{"compound": "GaP₀.₂₄₄Sb₀.₇₅₆", "space_group": "F4̄3m, #216", "system": "randomly substituted solid solution", "method": "HSE", "computed E_gap [eV]": 1.0}
{"compound": "CrSb(PO4)2", "space_group": "P21/m", "system": "(001) surface, ending in O over P, from the bulk band edges", "method": "r2SCAN+U", "electron affinity [eV]": 7.0}